Simulation summary

According to HSE06, a silicon interstitial (Siᵢ) in 3C-SiC (total magnetic moment 1 μB for q = +3 and 2 μB for q = +2) (remark: the spin is unsure; depends on the cell's size) has a mass-weighted structural difference ΔQ = (Σ m_i ΔR_i²)^½ between charge states +3 and +2 of 0.33 amu^½ Å and a peak atomic displacement for the +3/+2 charge-state pair of 0.02 angstrom.
According to HSE06, a phosphorus-for-aluminum substitution (P_Al) in AlN (net spin moment: 1 μB for charge +1, 0 μB for charge 0, metastable defect configuration for charge 0) (remark: one charge is never the lowest (negative U)) has a mass-weighted structural difference ΔQ = (Σ m_i ΔR_i²)^½ between charge states +1 and 0 of 4.22 amu^½ Å and a peak atomic displacement for the +1/0 charge-state pair of 0.61 angstrom.